DFT results

## Mg3Y3AuAgCu (space group P3), neutral B interstitial, 27-atom cell, from the pure elements
r2SCAN results
formation energy E$_f$: 0.84 eV

## orthorhombic Ta$_3$MoAsP$_3$ (space group Amm2), V$_{Ta}^{0}$ center (next to 2 As and 4 P), 24-atom cell, from the pure elements
r2SCAN+SOC results
remark: doubtful: it includes the strain energy of another functional's geometry
formation energy E$_f$: 3.61 eV

## orthorhombic CuCrO$_2$ (space group Cmcm), V$_{Cr}^{0}$ center, 32-atom cell, from the pure elements
HSE06 results
remark: doubtful: it includes the strain energy of another functional's geometry
formation energy E$_f$: 7.98 eV

## orthorhombic ordered Zr$_{0.75}$Ti$_{0.25}$N (space group Cmmm), N$_{i}^{0}$ center, 32-atom cell, from the pure elements
MS0 results
remark: doubtful: it includes the strain energy of another functional's geometry
formation energy E$_f$: 2.66 eV

## hexagonal Ta$_2$Nb$_2$VN$_5$ (space group P$\bar{6}$m2), Vac$_{Nb}^{0}$ center, 40-atom cell, from the pure elements
HSE06 results
remark: doubtful: it includes the strain energy of another functional's geometry
formation energy E$_f$: 4.79 eV

## tetragonal TaMnIrRh (space group I$\bar{4}$m2), Rh$_{Ir}^{0}$ center, 32-atom cell, from the pure elements
PBEsol results
formation energy E$_f$: 0.19 eV

## Al4GeSiO10 (space group Amm2), neutral O vacancy (site 2 of 6), 48-atom cell, from the pure elements
MACE-MPA-0+D3(BJ) (machine-learned potential) results
formation energy E$_f$: 7.69 eV

## monoclinic Cd$_2$OS (space group Cm), V$_{O}^{0}$ center (site 1 of 2), 32-atom cell, from the pure elements
PBEsol results
formation energy E$_f$: 2.64 eV

## monoclinic ZrPtSe$_4$ (space group C2/m), Pt$_{i}^{0}$ center, 36-atom cell, from the pure elements
r2SCAN+D3(BJ) results
formation energy E$_f$: 0.77 eV

## BaSrGa4O8 (space group Imm2), neutral Cu interstitial, 28-atom cell, from the pure elements
r2SCAN+D3(BJ)-ATM results
formation energy E$_f$: 3.02 eV

## tetragonal Ba$_2$Pd$_4$ZnAs$_3$ (space group P$\bar{4}$m2), Zn$_{As}^{0}$ center (5-fold site), 30-atom cell, from the pure elements
r2SCAN results
formation energy E$_f$: 0.80 eV

## hexagonal HfRhSn (space group P$\bar{6}$2c), V$_{Sn}^{0}$ center, 36-atom cell, from the pure elements
LAK results
remark: doubtful: it includes the strain energy of another functional's geometry
formation energy E$_f$: 2.11 eV

## hexagonal Hf$_3$RhCoCuAl$_3$ (space group P$\bar{6}$), Cu$_{Hf}^{0}$ center, 27-atom cell, from the pure elements
PBEsol results
formation energy E$_f$: 2.09 eV

## monoclinic KAsS$_3$ (space group P2$_1$), V$_{As}^{0}$ center, 30-atom cell, from the pure elements
PBEsol results
formation energy E$_f$: 1.72 eV

## orthorhombic HfPdSi (space group Pnma), Al$_{i}^{0}$ center, 24-atom cell, from the pure elements
r2SCAN results
formation energy E$_f$: 5.15 eV

## cubic Pd$_3$S$_4$ (space group Fd$\bar{3}$m), Pd$_{i}^{0}$ center, 56-atom cell, S-rich
PBEsol results
remark: doubtful
formation energy E$_f$: 1.54 eV

## rhombohedral HgB$_2$SnO$_6$ (space group R$\bar{3}$), B$_{Hg}^{0}$ center, 40-atom cell, from the pure elements
r2SCAN results
formation energy E$_f$: 0.14 eV

## tetragonal CaIrAl$_4$Si$_2$ (space group P4/mmm), Ir$_{Al}^{0}$ center, 32-atom cell, from the pure elements
PET-OMat-S (machine-learned potential) results
formation energy E$_f$: 0.27 eV

## ordered In$_{0.25}$Ga$_{0.25}$Al$_{0.5}$Sb (space group Amm2), Ga$_{Al}^{×}$ (site 2 of 2), relative to the pure elements, supercell of 32 atoms
PBEsol results
formation energy E$_f$: 0.02 eV

## hexagonal La$_2$AuZnSi$_2$ (space group P$\bar{6}$m2), V$_{La}^{0}$ center, 24-atom cell, from the pure elements
TM results
remark: doubtful: it includes the strain energy of another functional's geometry
formation energy E$_f$: 4.44 eV

## tetragonal Hf$_5$Zn (space group P4/mmm), V$_{Zn}^{0}$ center, 24-atom cell, Zn-rich
r2SCAN+D3(BJ)-ATM results
remark: doubtful: it includes the strain energy of another functional's geometry
formation energy E$_f$: 1.85 eV

## tetragonal La$_3$GaO (space group P4/mmm), V$_{Ga}^{0}$ center, 25-atom cell, from the pure elements
HSE06 results
remark: doubtful: it includes the strain energy of another functional's geometry
formation energy E$_f$: 1.19 eV

## In7PAs4Sb2 (space group P1), neutral P-on-As antisite (site 4 of 4), 28-atom cell, from the pure elements
r2SCAN results
formation energy E$_f$: 0.11 eV

## triclinic Mg$_5$Ga$_4$Al$_4$ (space group P$\bar{1}$), V$_{Mg}^{0}$ center (4-fold site), 26-atom cell, from the pure elements
r2SCAN+rVV10 results
formation energy E$_f$: 1.31 eV